{"formula": "GaAl3P4", "sg": "P-43m", "case": "Re on Al's site, an ordered alloy", "xc": "r2SCAN", "minimum Re–P interatomic distance in charge state -1 [angstrom]": 2.32, "Re dopant offset from the lattice site at q = -1 [angstrom]": 0.07}
{"formula": "zinc-blende aluminum monophosphide", "sg": "#216", "case": "Re_Al", "xc": "HSE06", "minimum Re–P interatomic distance in charge state +2 [angstrom]": 2.30, "Re dopant offset from the lattice site at q = +2 [angstrom]": 0.05, "minimum Re–P interatomic distance in charge state +1 [angstrom]": 2.31, "Re dopant offset from the lattice site at q = +1 [angstrom]": 0.03, "minimum Re–P interatomic distance in charge state 0 [angstrom]": 2.31, "Re dopant offset from the lattice site at q = 0 [angstrom]": 0.01}